Simulation summary

Within r2SCAN+D3(BJ), Pd$_{5}$Zn$_{2}$Si(100) in Pbam, no. 55 (8.1 Å thin film) is found to have a calculated band gap of 0.00 eV.
Within r2SCAN, ZrTiCo$_{2}$Ge$_{2}$ in Pmn2$_{1}$, no. 31 is found to have a volume of 14.5 Å3/atom.
Within MACE-MPA-0 (machine-learned potential), La$_{3}$Li$_{3}$Bi$_{4}$ in I-43d, no. 220 is found to have a ΔE$_{f}$ of -0.73 eV/atom.
In$_{3}$BiTe$_{4}$ in I4/mmm, no. 139 was studied in PBEsol, where its average DOS within approximately ±0.2 eV of the Fermi level equals 0.545 states/eV per atom, its modulus of rigidity (Hill average) equals 13.33 GPa, its modulus of elasticity (Hill average) equals 36.43 GPa, its c$_{11}$ equals 83.62 GPa, its c$_{12}$ equals 34.14 GPa and its c$_{13}$ equals 27.08 GPa.